formula	space group	method	remark	formation enthalpy [eV atom⁻¹]
ZnInAsSe	R3m, No. 160	PET-OMAD-S (machine-learned potential)	-	-0.39
ordered In0.2Ga0.6Al0.2As	R3m, No. 160	GGA-PBEsol	-	-0.30
Sr3Sc2Cu2O5Te2	I4/mmm, No. 139	r²SCAN	-	-2.55
ordered Mo0.25W0.75SSe	P1, No. 1	rev-vdW-DF2	doubtful: it includes the strain energy of another functional's geometry	-0.79
BaRaCaSO6	F-43m	PBEsol+D3(BJ)	-	-2.44
HgSbOSe	C2	MACE-MPA-0 (machine-learned potential)	doubtful	-0.67
Mg2Zn4SeS4Te	P3, No. 143	PET-MAD-S 1.6 (machine-learned potential)	-	-1.11
Pt2B	P6_3/mmc, No. 194	r2SCAN+SOC	-	-0.16
BaCa2Sb2	P-3m1, No. 164	LDA	-	-1.10
Sc2S	P6_3/mmc, No. 194	r²SCAN	-	-1.34
ellisite (Tl3AsS3)	R3m	MS0	-	-0.30
ordered ScW0.5Mo0.5	P4mm, No. 99	PET-OMat-S (machine-learned potential)	-	0.05
HfSnSe4	C2/m, No. 12	SevenNet-l3i5 (machine-learned potential)	doubtful: it includes the strain energy of another functional's geometry	-0.83
InGa5BSb7	R3m, No. 160	SG4	-	0.10
Sc4In2AlN7	R3m, No. 160	GGA-PBEsol	-	-1.26
BaCaZnSn	F-43m, No. 216	r²SCAN	-	-0.50